Computed values

At the HSE06@PBE level, the (11-20) h-magnesia surface (slab thickness = 7.0 Å) shows an electron affinity (EA) of 2.09 eV. When MgO (Fm-3m) is measured, the electron affinity is 1.2 eV.

According to DFT (PBEsol), CdZn2O3 (R3) has an enthalpy of formation of -1.28 eV/atom.